Computed values

## rhombohedral GaIn$_2$ScO$_6$ in No. 146
MACE-MPA-0 (machine-learned potential) results
bulk modulus: 161 GPa